Simulation summary

* rhombohedral bismuth iridium fluoride (BiIrF6) (R-3): MS-PBEl CBM effective mass 0.88 m₀
* tetragonal NaCuBi2O2S2 (P-4m2): rev-vdW-DF2 (remark: doubtful: two programs disagree under rev-vdW-DF2) CBM effective mass 0.27 m₀
* monoclinic Cs2Hg2Br2I3Cl (Pm), [001] axis strained uniaxially by +1.6%: r2SCAN meta-GGA (remark: doubtful: the cell may not be fully relaxed) CBM effective mass 0.63 m₀
* tetragonal Sr4ZnCdSi4O2S12 (P-4), [100] axis strained uniaxially by +3%: r2SCAN+D3(BJ)-ATM CBM effective mass 0.39 m₀